Calculated properties

compound	symmetry	case	method	remark	substitutional energy [eV]
ZnBF5	C2/c	Bi incorporated on the Zn sublattice (BiZn), 1 of 4 replaced	r2SCAN+D4	doubtful: it includes the strain energy of another functional's geometry	2.2
Ge3Bi2Te6	Cm	Se incorporated on the Te sublattice (SeTe) (site 4 of 6), 1 of 18 replaced	rVV10	-	-0.3
Cu3AsS4	P-43m	In incorporated on the Cu sublattice (InCu), 1 of 12 replaced	SevenNet-l3i5 (machine-learned potential)	-	-0.7
Hf7ZrN8	P-1	O incorporated on the N sublattice (ON) (site 3 of 4), 1 of 16 replaced	HSE06	doubtful: it includes the strain energy of another functional's geometry	-0.9
6H-BaRuO3	P6_3/mmc	Au incorporated on the Ru sublattice (AuRu) (site 2 of 2), 1 of 6 replaced	BEEF-vdW	doubtful: it includes the strain energy of another functional's geometry	2.9
MgCd6ZnSe8	I-4m2	S incorporated on the Se sublattice (SSe) (next to 3 Cd and 1 Mg), 1 of 16 replaced	r2SCAN	-	-0.2
ZrSn2Se6	-	P incorporated on the Se sublattice (PSe) in a sheet, 1 of 24 replaced	LDA	doubtful: it includes the strain energy of another functional's geometry	1.7
MgTe	Imm2	Bi incorporated on the Te sublattice (BiTe), +0.5% (110) epitaxial strain, dopant fraction 1/16	PBEsol	-	2.7
PdTeI	P4_2/mmc	Co incorporated on the Pd sublattice (CoPd), 1 of 8 replaced	OFR2	doubtful: it includes the strain energy of another functional's geometry	0.1
La2CoPd3Ge4	P4mm	Ca incorporated on the La sublattice (CaLa) (18-fold site), 1 of 8 replaced	MACE-MPA-0 (machine-learned potential)	-	0.9
orthorhombic LaTiO3	-	Cl incorporated on the O sublattice (ClO) (4-fold site), 1 of 24 replaced	HSE06	doubtful: it includes the strain energy of another functional's geometry	5.3
Mg2ZrO4	I4_1/amd	Au incorporated on the Mg sublattice (AuMg), 1 of 8 replaced	PBEsol	-	7.4
Ba7Sr4Ca	P-3m1	Y substituting for Sr (site 1 of 2), 1 in 16	optB88-vdW	doubtful: it includes the strain energy of another functional's geometry	1.1
A15 Mo3Ge	-	Ta incorporated on the Ge sublattice (TaGe), 1 of 8 replaced	HSE06	-	1.1
Sc2In3AlN6	Pmm2	P incorporated on the N sublattice (PN) (site 4 of 6), 1 of 12 replaced	r2SCAN+D3(BJ)-ATM	-	2.9
Pb5CdS3Se3	Pmm2	Cl incorporated on the S sublattice (ClS) (site 1 of 3), 1 of 6 replaced	HSE06	doubtful: it includes the strain energy of another functional's geometry	0.0